crystal & space group & experiment & theory & remark & result \\
\hline
K$_3$InBr$_6$ & P2$_1$/c & - & r2SCAN+rVV10 & - & number of electrons in occupied 3p states per K atom 6.0; centroid of the occupied K 3p PDOS (E$_{VBM}$ = 0) -11.67 eV; number of electrons in occupied 5s states per In atom 0.9; centroid of the occupied In 5s PDOS (E$_{VBM}$ = 0) -5.22 eV; number of electrons in occupied 5p states per In atom 1.5; number of electrons in occupied 4p states per Br atom 5.6 \\
Ti$_2$PdCu$_2$ & P4/nmm & - & r2SCAN & - & reflection dip wavelength λ$_{dip}$ 440 nm; reflectance at the dip minimum 42 % \\
Sc$_4$Al$_3$Si & Pmm2 & - & r2SCAN & - & imaginary part of the dielectric constant due to interband transitions at 0.5 eV 55; imaginary part of the dielectric constant due to interband transitions at 0.75 eV 35; imaginary part of the dielectric constant due to interband transitions at 1 eV 21; imaginary part of the dielectric constant due to interband transitions at 1.25 eV 17; imaginary part of the dielectric constant due to interband transitions at 1.5 eV 17; imaginary part of the dielectric constant due to interband transitions at 2 eV 12 \\
ZrFeCoSn & F$\bar{4}$3m & - & r2SCAN & - & real part ε$_1$ of the complex permittivity for 633 nm light 9.8; Im(ε) at 633 nm 15 \\
Sc5Ga5Al2 & C2/m & - & r2SCAN & - & volume 18.6 Å³/atom \\
Cu$_4$SbP$_{10}$ & R3m & - & r2SCAN & - & number of electrons in occupied 3d states per Cu atom 9.7; occupied Cu 3d band centre relative to E$_F$ -3.54 eV; number of electrons in occupied 5s states per Sb atom 1.8; occupied Sb 5s band centre relative to E$_F$ -9.65 eV; number of electrons in occupied 5p states per Sb atom 3.1; occupied Sb 5p band centre relative to E$_F$ -3.79 eV \\
C$_2$H$_3$KS$_3$ & P2$_1$/c & - & r2SCAN+rVV10 & - & closest C–H contact distance 1.09 Å; closest C–S contact distance 1.68 Å; closest K–S contact distance 3.23 Å \\
AuGaSn$_3$ & C2/c & - & r2SCAN & - & DOS at E$_F$ with SOC 0.40 per eV per atom \\
Rb$_2$KCaCl$_5$ & Immm & - & r2SCAN+SOC & - & valence-band spin splitting 0.00 meV; valence-band spin-splitting constant 0.00 eV Å; conduction-electron spin splitting 0.00 meV; k-linear conduction-band spin-splitting coefficient 0.00 eV Å \\
silver hexafluoroaluminate (Ag$_3$AlF$_6$) & P2$_1$/c & - & r2SCAN & - & mean Bader effective charge Q$_B$ of Ag 0.80 e; mean Bader effective charge Q$_B$ of Al 2.63 e; mean Bader effective charge Q$_B$ of F -0.84 e \\
SrPdCuP$_2$ & I$\bar{4}$m2 & - & r2SCAN & metallic, and in good metals electrons carry most of the heat & ratio of bulk to shear moduli (K/G) 1.88; v$_l$ 5.32 km/s; shear-wave speed c$_s$ 2.97 km/s; average sound speed v$_{avg}$ 3.31 km/s; Debye temperature T$_D$ 382 K; theoretical minimum κ$_L$ 0.94 W m-1 K-1 \\
ordered GaSb$_{0.75}$As$_{0.25}$ & P$\bar{4}$3m & GaSb0.75As0.25 (alloy, F-43m): band gap 0.68 eV (polycrystal, 300 K, optical) & GW (G0W0@HSE06) & - & computed direct gap E$_g$^dir 0.85 eV; quasiparticle weight at the valence band maximum 0.78; quasi-particle pole strength at the conduction band bottom 0.79 \\